Calculated properties

With HSE06 on r2SCAN+rVV10 geometries, we obtain for anatase TiO2 with 1 Si for Ti in 16 formula units (stress-free, space group P-4m2) (remark: not checked against measurements) a theoretical energy band gap of 3.50 eV.
With r2SCAN-D4//ωB97X-D3(BJ), we obtain for the gas-phase dissociative electron attachment e⁻ + Rh(thd)(CO)2 → Rh(thd)(CO)⁻ + CO (thd: 2,2,6,6-tetramethyl-3,5-heptanedionato) (remark: not checked against measurements) a thermochemical threshold E$_{th}$(0 K) of 0.80 eV.
Calculations on the close-packed A-step edge (square microfacet) on the (111) face of CoSi$_2$ (fluorite phase, monolayer step from vicinal (223), unreconstructed 15.2 Å terraces topped by an intact Si-Co-Si triple layer, PBEsol-preferred edge termination at the middle of the chemical potential range, its most undercoordinated atom Si with 5 neighbors, 1 extra Si per repeat unit beyond bulk and terraces) with LDA on rescaled PBEsol geometries (remark: the same calculation in r2SCAN+rVV10 missed its lab check) yield a step energy per repeat unit at the midpoint of the pure-element chemical potential limits of 874 meV, a step energy per unit length at chemical potentials midway between the pure-element limits of 233.7 meV/Å, a cobalt-rich step-edge formation energy per repeat (μ_Co at its pure-element value) of 1335 meV and a silicon-rich step-edge formation energy per repeat (μ_Si at its pure-element value) of 412 meV.
Calculations on a 3-atom Ru cluster on bare C54-TiSi2(001) (lowest-energy configuration found, surface reaction allowed) with RPBE (remark: the same calculation in r2SCAN+rVV10 missed its lab check; may include a change of the surface itself; it reacts with the surface, and a lower structure may well be missing; the thin slab distorts; the surface is metastable, as it has a lower form) yield a cluster binding energy per atom vs. separated adatoms on the surface (positive = bound) of -0.41 eV, an energy per atom above the bulk-metal reference of -0.17 eV and an energy released per atom on forming the adsorbed cluster from free gas-phase atoms (positive if exothermic) of 6.15 eV.
Calculations on gaseous MoH5 (name: molybdenum pentahydride) with ωB97X-D3(BJ) yield a smallest molybdenum–hydrogen internuclear separation (central atom to ligand) of 1.643 angstrom, a largest Mo–H separation between centre and ligand of 1.704 angstrom, a smallest angle subtended at molybdenum by two bonded hydrogen atoms of 57 degrees and a largest ∠H–Mo–H of 117 degrees.
Calculations on MoF6 adsorbed on a-Si$_2$N$_2$O (NH$_2$: 1.7 nm⁻², OH: 3.4 nm⁻², NH: 3.4 nm⁻²) (supercell area of 1.18 nm²) with transition-state theory on ωB97M-V//r2SCAN+rVV10 (remark: not checked against measurements; includes a surface proton's move; one patch of a glass that a learned potential made; the slab has a lower form) yield an Arrhenius E$_a$ for molecular desorption at 250 °C of 1.05 eV, a log10[k$_{des}$,mol (s⁻¹)] at 150 °C of 6.1, a log10[k$_{des}$,mol (s⁻¹)] at 250 °C of 8.4, a log10[k$_{des}$,mol (s⁻¹)] at 350 °C of 10.1 and a log10[k$_{des}$,mol (s⁻¹)] at 450 °C of 11.2.
With PBE0-D3(BJ)//ωB97X-D3(BJ), we obtain for the gas-phase electron-impact dissociative ionization FeF$_2$(CO)$_4$ + e⁻ → CO⁺ + FeF$_2$(CO)$_3$ + 2e⁻ (remark: not checked against measurements; a ground state's spin is unsure) a thermochemical threshold E$_{th}$(0 K) of 14.08 eV.
With PBEsol (partly with r2SCAN force constants) + T-matrix and Boltzmann transport, we obtain for P in an interstitial position in 2H-AlN (q = -1, n$_{def}$ = 1 × 10²⁰ cm⁻³, no scattering by free carriers) (remark: the same calculation in r2SCAN missed its lab check on dopants that give free carriers; the defect's scattering is probably a little low) an average inverse relaxation time for phonon-defect scattering at 2 THz (force-constant change ΔK only) of 8.9 ns⁻¹, an average inverse relaxation time for phonon-defect scattering at 3 THz (force-constant change ΔK only) of 190 ns⁻¹, an average inverse relaxation time for phonon-defect scattering at 4 THz (force-constant change ΔK only) of 200 ns⁻¹, an average inverse relaxation time for phonon-defect scattering at 6 THz (force-constant change ΔK only) of 180 ns⁻¹, an average inverse relaxation time for phonon-defect scattering at 8 THz (force-constant change ΔK only) of 190 ns⁻¹ and an average inverse relaxation time for phonon-defect scattering at 12 THz (force-constant change ΔK only) of 150 ns⁻¹.
With collision theory for hard spheres 5 Å across, we obtain for the homogeneous gas reaction in which Ga(CH$_3$)$_3$ and BH$_3$ swap ligands to yield GaH(CH$_3$)$_2$ and BH$_2$CH$_3$ (remark: not checked against measurements; no saddle was found, and the real rate may be far lower) an upper bound on log10(k$_∞$/cm³ molecule⁻¹ s⁻¹) at 100 °C of -9.2, an upper bound on log10(k$_∞$/cm³ molecule⁻¹ s⁻¹) at 200 °C of -9.2, an upper bound on log10(k$_∞$/cm³ molecule⁻¹ s⁻¹) at 300 °C of -9.1 and an upper bound on log10(k$_∞$/cm³ molecule⁻¹ s⁻¹) at 400 °C of -9.1.
Calculations on the gas-phase reaction Ru(PhEt)(cod) → Ru(cod) + PhEt (PhEt: ethylbenzene, cod: 1,5-cyclooctadiene) with ωB97M-V//PBE0-D3(BJ) (remark: not checked against measurements; unsure, as CCSD(T) disagrees) yield a BDE_298 of 258.4 kJ/mol, a Gibbs energy change on reaction at 298 K and 1 bar of 197 kJ/mol, a Gibbs energy change on reaction at 500 K and 1 bar of 155 kJ/mol and a Gibbs energy change on reaction at 700 K and 1 bar of 114 kJ/mol.
Calculations on Si3H8 adsorbed on amorphous SiO$_2$ after drying, with exposed, strained Si and a free OH coverage of 1.4 per nm² (supercell area of 1.45 nm²) with r2SCAN+rVV10 (remark: one patch of a glass that a learned potential made; the slab has a lower form) yield a nearest-neighbor distance from the molecule's H to surface Si of 2.94 angstrom.
With LC-ωPBE-D3(BJ)/SMD//B3LYP-D4, we obtain for aqueous B-N scission with HF as the etching species (B(OH)$_2$-NHSiH$_3$ cluster for SiBN) (1 M etchant, 3 more waters treated explicitly, associative channel) (remark: this method missed its lab check) a Gibbs free energy of activation ΔG‡ at 25 °C for the greatest climb from the reactants or any previously reached minimum of 72.7 kJ/mol and a log₁₀(k$_{TST}$/s⁻¹) per bond (25 °C, [etchant] = 1 M) of 0.1.